DFT results

Compound & System & Functional & Remark & E − E$_{bulk}$(rutile, P42/mnm) [meV per cation] & Bulk energy difference ΔE (parent crystal minus P42/mnm rutile) [meV per cation] \\
\hline
freestanding anatase (I41/amd) TiO$_{2}$ (100) slab with 6 cation layers & bare & r2SCAN+rVV10 & not checked against measurements; these methods wrongly put other TiO2 phases below rutile & 349.7 & -4.3 \\